When an In atom (neighbours O at 2.05, 2.11, 2.14, 2.16 and 2.48 Å; nearest metal Ga at 3.05 Å; 6.65 Å from the defect) at an O vacancy holding one H (charge 0; as H on metal; the missing O was bonded to 1 In, 1 Ga and 1 Zn; nearest metals Zn at 1.9 Å, In at 2.3 Å, Ga at 3.2 Å, In at 3.7 Å and In at 3.8 Å) in low-density amorphous structure of InGaZnO₄ at 5.24 grams per cubic centimetre is calculated with r²SCAN (remark: a learned potential made the glass; it may ionize in a larger cell; this form is never the stable one in HSE06), the spin-up minus spin-down s-electron count in the atomic PAW sphere is 0.019 electrons, the on-site p spin magnetisation within the PAW radius is 0.003 electrons and the d spin density integrated over the atom's PAW sphere is 0.000 electrons.
When an O atom (neighbours Ga at 1.87 Å (which has 3 O), Ga at 1.90 Å (5 O), Zn at 1.99 Å (5 O), Zn at 2.44 Å (4 O); 2.66 Å from the defect) at an O vacancy (charge +1; the missing O was bonded to 1 Ga and 2 Zn; nearest metals Ga at 1.5 Å, Zn at 2.1 Å, Zn at 2.2 Å, Ga at 2.9 Å and Ga at 3.2 Å) in amorphous Ga-Zn-O with Ga:Zn = 1:1 is calculated with LAK on r2SCAN geometries (remark: a learned potential made the glass; this form is never the stable one in HSE06), the spin-up minus spin-down s-electron count in the atomic PAW sphere is 0.009 electrons and the on-site p spin magnetisation within the PAW radius is 0.089 electrons.
When a Ga atom (neighbours O at 1.81, 1.81, 1.92 and 1.93 Å; nearest metal Zn at 2.85 Å; 3.94 Å from the defect) at an O vacancy (charge +1; the missing O was bonded to 2 Ga and 1 Zn; nearest metals Zn at 1.6 Å, Ga at 1.7 Å, Ga at 2.7 Å, Ga at 3.2 Å and Ga at 3.5 Å) in amorphous Ga-Zn-O with Ga:Zn = 2:1 is calculated with r²SCAN (remark: a learned potential made the glass; this form is never the stable one in HSE06), the spin-up minus spin-down s-electron count in the atomic PAW sphere is -0.001 electrons, the on-site p spin magnetisation within the PAW radius is -0.001 electrons and the d spin density integrated over the atom's PAW sphere is 0.001 electrons.